LDA on r²SCAN+rVV10 geometries gives a polar o-phase (Pca21) HfO2 (110) film with 8 layers of metal ions and vacuum on both sides (polar axis c, with 1 × (O replaced by NH) on each face per 36 Å² cell) (remark: not checked against measurements) a surface energy γ (mean of both faces, relative to the crystal and free NH3 and H2O at 0 K) of 2.32 J/m2, an excess energy over the bulk monoclinic (P21/c) polymorph and free NH3 and H2O molecules at 0 K of 708.4 meV per cation, an energy of the parent bulk crystal relative to the bulk monoclinic (P21/c) phase of 48.6 meV per cation and a ΔE per O → NH substitution vs. the bare slab (NH3 in, H2O out, negative if favorable) of 1.014 eV. RPBE on rescaled r²SCAN geometries predicts that a freestanding 2.95 nm (110) film of AlRu (Pm-3m, no. 221) (14 atomic layers, with 7.9 F atoms/nm² adsorbed in an ordered layer on the top face) (remark: this method missed its lab check on elements' work functions) has a WF (avg. of top and bottom faces) of 4.79 eV. TASK predicts that an O vacancy with 2 N in place of 2 O beside it near the interface of amorphous HfO2 on amorphous In2O3 (2.0 Å into the amorphous HfO2 from interface 1) (remark: one site in one model; a metastable level in HSE06; the same calculation in HSE06 missed its lab check) has a +2/+1 CTL referenced to the VBM of amorphous In2O3 of 1.46 eV and a +1/0 CTL referenced to the VBM of amorphous In2O3 of 1.42 eV. HSE06 hybrid DFT gives interstitial H in amorphous Ga-Zn oxide (Ga:Zn = 5:1) (mean over 9 sites with 2 Ga around the site) (remark: a learned potential made the glass; not checked against measurements) a lowest saddle-point energy relative to the initial site for one H hop between metals, q = -1 of 0.67 eV. RPBE//rev-vdW-DF2 gives the reaction Ti(NH3)I3* → Ti(NH3)I2* + I* on N/Ti-terminated TiN(100) (remark: this method puts whole depositions too far uphill) a surface reaction energy ΔE, each adsorbate in its own cell of 0.21 eV. rev-vdW-DF2 predicts that the band of the umbrella of CH3 bonded to Si (mixed with the rock of CH3 bonded to N; 2 modes per cell) at the reacting site after the step O-H* + SiMe2(NMe2)2 → O-SiMe2(NMe2)* + HNMe2 on α-cristobalite SiO2(101) with 4.9 single silanols per nm² (1.6 nm² cell) (remark: not checked against measurements; the product may have lower forms) has an IR intensity per cell with the field normal to the surface of 15 km/mol. HSE06+D3(BJ)//r²SCAN+rVV10 gives Ni_4 on clean GaN(10-10) (lowest form found, unreacted with the surface) (remark: the same calculation in r2SCAN+rVV10 missed its lab check) an average adatom–adatom binding energy per atom of the cluster, isolated-adatom reference (positive = attractive) of 0.54 eV, a binding energy per atom relative to free atoms (positive = bound) of 3.01 eV and a splitting energy into 2-atom + 2-atom adsorbed clusters of 0.32 eV. PBEsol on r²SCAN+rVV10 geometries gives anatase TiO2 with 1 Be for Ti and 2 Ta for Ti in 16 formula units (lowest arrangement found, stress-free, space group P1, the ideal anatase cell's axes a ≤ b) (remark: not checked against measurements) a site-averaged aa component of the Ta Born effective charge tensor of 7.79 e, an avg. Ta Born effective charge (BEC, bb component) of 7.25 e, a site-averaged BEC of Ta along c of 6.48 e, a site-averaged aa component of the Ti Born effective charge tensor of 6.37 e, an avg. Ti Born effective charge (BEC, bb component) of 6.33 e and a site-averaged BEC of Ti along c of 5.59 e. DD-r²SCAN gives a Cu-for-Zr substitution in monoclinic ZrO2 (P21/c, no. 14) (in its lowest form at each charge) (remark: the supercell may bias an open shell's anisotropy; not checked against measurements) a lowest principal value of the elastic dipole tensor for q = -2, E_F = E_VBM (positive = expansive) of -2.1 eV, a middle eigenvalue of the elastic dipole tensor, charge state -2, E_F at the valence band maximum (positive for lattice expansion) of 2.6 eV and a largest elastic dipole eigenvalue at charge -2, Fermi energy at the valence-band maximum (positive if the lattice expands) of 7.3 eV. rev-vdW-DF2 gives SiCl adsorbed on the O-precovered (12.1 nm⁻²), Si-terminated (112) surface of tetragonal MoSi2 (1.24 nm² cell) (remark: this method missed its lab check on clean surfaces; the surface itself rearranges; the layer rearranges into a lower form than its reference; may include a further rebuilding of the surface) an energy of formation from SiH4(g), HCl(g) and H2(g) of -0.32 eV and a ΔE_ads relative to the clean surface (positive = weaker adsorption) of 0.78 eV. DD-RSH-CAM gives Sb on B's site in h-BN (P63/mmc) (remark: a further charge may be stable) a highest stable defect charge state of 2 e and a lower end of the stable charge-state range of -2 e. PBEsol on rescaled r²SCAN geometries predicts that the Cu–Cu solute pair (both atoms on Al lattice sites) in Al (Fm-3m, no. 225) (108-site supercell, 4.86 Å apart, on lattice sites 4.88 Å apart, sharing 2 host neighbours) (remark: the same calculation in r2SCAN missed its lab check on indium's pairs in Cu and Ag; takes r2SCAN's k-mesh correction, which is too large for this functional; may not be converged with the k-mesh) has a binding energy of the complex (positive if association is favoured) of 0.016 eV. rev-vdW-DF2//r²SCAN+rVV10 gives the etch step (*Si)SiF3 → *SiF + SiF2(g) (SiF2 leaving; once the site has reacted with 2 HF) on Si(111) with a full layer of H, one on each top Si atom (1.15 nm² cell) (remark: r2SCAN+rVV10 missed its lab check on desorption) an energy of reaction with the products at infinite separation of 1.75 eV and a product desorption energy of 0.35 eV. r2SCAN meta-GGA gives an additional H atom in a-Ti35Al15N50 (in one cell, at the most stable site, with nearby atoms Al 1.84, Ti 1.92, Ti 2.06 Å away) (remark: a learned potential made the glass) a vibrational frequency ν_min of H (lowest of 3 modes, fixed host) of 647 cm-1, a rigid-host ν_vib(H) for the middle of the three modes of 1162 cm-1 and a frequency of the highest of three localized H vibrations with the host held fixed of 1412 cm-1. r2SCAN meta-GGA predicts that an H atom (neighbours Zn at 1.63 Å (which has 3 O), Zn at 1.67 Å (3 O); nearest O at 2.60 and 2.72 Å) at interstitial H (charge -1; as H on metal; nearest metals Zn at 1.6 Å, Zn at 1.7 Å, Ga at 3.1 Å, In at 3.3 Å and In at 3.3 Å) in amorphous In-Ga-Zn oxide (In:Ga:Zn = 3:1:2) (remark: such values missed their lab check, which had only other elements; a learned potential made the glass; usually not the lowest form at this charge) has a ²H quadrupole coupling constant C_Q of 0.063 MHz and an electric field gradient asymmetry parameter of 0.53. r²SCAN+rVV10 gives the tetragonal P42/nmc phase of HfO2 in which aluminum replaces 6.25% of the cations, filling consecutive cation planes normal to the polar phase's b axis one at a time, and 1.56% of the oxygen atoms are removed for charge balance (stress-free, Hf30Al2O63 cell) a crystal density of 10.142 g/cm³.